amorphous Si$_2$N$_2$O surface model with NH$_2$, OH and NH groups at respective areal densities of 1.7, 3.4 and 3.4 nm⁻², reaction N-H* + RuCp2 → N-Ru(C5H5)* + CpH (RuCp2 = bis(cyclopentadienyl)ruthenium), 1.18 nm² periodic slab model
functional: rev-vdW-DF2//r²SCAN+rVV10
remark: not checked against measurements; its edge-sharing tetrahedra may be unusually reactive; one patch of a glass that a learned potential made; the slab has a lower form
energy change of reaction from isolated reactants to adsorbed products: 0.92 eV
ΔE$_r$ for non-interacting reactants going to non-interacting products: 2.60 eV
desorption energy E$_{des}$ of the gas-phase product: 1.68 eV

NH$_2$/NH-terminated amorphous Si$_3$N$_4$ (4.3 NH$_2$/nm², 4.3 NH/nm²), reaction Mo(CO)6 → MoC6O6(NH2)* (in which the surface's Si-N bond parts, with what it took from the surface in brackets) at a full inhibitor layer of octylphosphonic acid (bound by OctPO3H2 + NH2* → PC8H18O3* + NH3; 4.3 per nm²), less one molecule per cell,, 1.16 nm² periodic slab model
functional: optB88-vdW//r²SCAN+rVV10
remark: not checked against measurements; from a constrained structure, not a true saddle; its edge-sharing tetrahedra may be unusually reactive; one patch of a glass that a learned potential made; the reference layer relaxed to a lower form; the slab has a lower form
transition-state energy referenced to the reactants at infinite separation: 3.87 eV
transition-state energy relative to the adsorbed state: 4.54 eV
shift of the transition-state energy by the inhibitor, inhibited less uninhibited surface, each at its best site: 2.97 eV